First-principles data

decomposition of adsorbed CH<sub>2</sub>CH to adsorbed CH<sub>2</sub> and CH over the Mo/N-terminated (001) surface of β-Mo<sub>2</sub>N by harmonic transition-state theory on r²SCAN+rVV10//rev-vdW-DF2 (remark: the same calculation in rev-vdW-DF2 missed its lab check on barriers) => log10 k<sub>fwd</sub> (s⁻¹) at 200 °C 4.3, log10 k<sub>fwd</sub> (s⁻¹) at 300 °C 5.8, log10 k<sub>fwd</sub> (s⁻¹) at 400 °C 6.8, common logarithm of the rate constant of the back reaction in s⁻¹ per site, at 300 °C and unit coverages 0.2
amorphous Ga2O3, O atom (of a hydroxyl; neighbours Ga at 1.90 Å (which has 4 O), Ga at 2.15 Å (5 O); H at 0.970 Å; 0.97 Å from the defect) at interstitial H (charge +1; as a hydroxyl; nearest metals Ga at 2.4 Å, Ga at 2.6 Å, Ga at 2.6 Å, Ga at 3.1 Å and Ga at 3.4 Å) by r²SCAN with a full core hole (remark: such values missed their lab check; a learned potential made the glass; includes a lasting rearrangement of the glass) => shift in the O K-edge absorption threshold with respect to the same atom without the defect 1.60 eV, O K-edge absorption centroid shift relative to the same atom without the defect 0.49 eV
decomposition of adsorbed SiH<sub>2</sub>N(C(CH<sub>3</sub>)(NCH<sub>3</sub>))(CH<sub>3</sub>) to adsorbed SiHN(C(CH<sub>3</sub>)(NCH<sub>3</sub>))(CH<sub>3</sub>) and adsorbed H over Ru(0001) by r²SCAN+rVV10//rev-vdW-DF2 (remark: the same calculation in rev-vdW-DF2 missed its lab check) => reaction barrier measured from the adsorbed reactant 0.04 eV
gaseous Sn(SMe)4⁺, doublet, cation of: tetrakis(methanethiolato)tin by ωB97X-D3(BJ) => shortest Sn–S bond length (central atom to ligand) 2.327 Å, longest Sn–S distance from the central atom to a ligand 2.433 Å, minimum bond angle θ(S–Sn–S) 73 deg, widest angle at tin between two Sn–S bonds 120 deg
ClF<sub>3</sub> on clean anatase TiO<sub>2</sub>(101), coverage 0.86 per nm², reacted: split into F2Cl (on O) and F (on Ti), 1 Cl-F bond opened by rev-vdW-DF2//r²SCAN+rVV10 (remark: not checked against measurements; other products may be lower) => reactive chemisorption energy, gas-phase reference (negative = exothermic) -1.16 eV
a-In-Ga-O (cation ratio In:Ga = 3:1), In atom (bonded to 6 O; to 5 O without the defect; 3.68 Å from the defect) at interstitial H (charge -1; as H on metal; nearest metals In at 1.8 Å, In at 1.9 Å, Ga at 2.8 Å, Ga at 3.2 Å and In at 3.5 Å) by DFT-r2SCAN (remark: such values missed their lab check, which had only other elements; a learned potential made the glass; usually not the lowest form at this charge) => C_Q(¹¹⁵In) 249 MHz, EFG asymmetry parameter η 0.71
IGZO (space group P2/m), H<sub>i</sub>–V<sub>Zn</sub> center, cation-ordered structure, total magnetic moment 1 μB for q = +2 and 0 μB for q = +1 by DFT-r2SCAN (remark: one charge would lose its carrier to a band; from an extrapolated curve; such barriers missed their lab check, and real ones can be far lower) => electron capture barrier from Marcus theory (initial charge state +2) 0.67 eV, classical hole capture barrier at charge +1 from the configuration coordinate diagram 0.32 eV, activation barrier for capture of a hole at charge +1, Marcus model 0.33 eV
low-cristobalite SiO<sub>2</sub> (101) facet terminated by single silanols at 4.9/nm², Br atom (in Br2HHfS; bonded to Hf; one of 2 alike) of the adsorbed product of the step O-HfBr3* + H2S → O-HfBr2(SH)* + HBr (earlier: HfBr4 binds at O-H and loses Br as HBr), surface coverage 0.61 nm⁻² by HSE06 ΔSCF on r²SCAN+rVV10 geometries (remark: not checked against measurements; the product may have lower forms) => Br 3d5/2 XPS chemical shift referenced to the Br atom bonded to Hf in the free HfBr<sub>4</sub> molecule -1.35 eV